| formula | symmetry | theory | result |
|---|---|---|---|
| MnOs2B2 | P4/mbm, no. 127 | r²SCAN | formation energy -0.07 eV/atom |
| HgCd2F6 | P-3m1 | HSE | volume 13.6 Å³/atom |
| chalcopyrite BeSiAs2 | I-42d | GGA-PBE | formation energy -0.22 eV/atom |
| K2CuVSe4 | Fddd, no. 70 | GGA-PBE | theoretical band gap 0.60 eV |
| TiMoF6 | P2_1/c, no. 14 | r2SCAN+U | theoretical band gap 1.47 eV |
| LiMgCl3 | R-3 | DD-r2SCANH | theoretical band gap 9.13 eV |
| K3CuMn2Te4 | Cm, no. 8 | r²SCAN | formation energy -0.82 eV/atom |
| LiY2CuSe4 | Pm, no. 6 | HSE | net magnetic moment 0.00 μB/atom |